GGA-PBE gives the (100) surface of RuNiSi4 [C2/m] (18.8 Å film) a surface formation energy of 1.2 J/m^2.

DFT-LDA gives a neutral missing Al atom in Ga3AlP4 [Pmm2] (supercell of 32 atoms) (remark: doubtful: the moment doesn't fit the electron count, so bands are partly filled on this k-mesh) a computed max. energy gap near E_F of 1.198 eV and a computed E_gap (HOMO-LUMO) of 0.000 eV.

GGA-PBE predicts that PtCuAl4 [I422] has an average DOS within approximately ±0.2 eV of the Fermi level of 0.388 states/eV per atom.

PBE+D3(BJ) predicts that a sheet of PtSSe [P-3m1] (3 layers) (remark: doubtful) has an EA of 5.1 eV.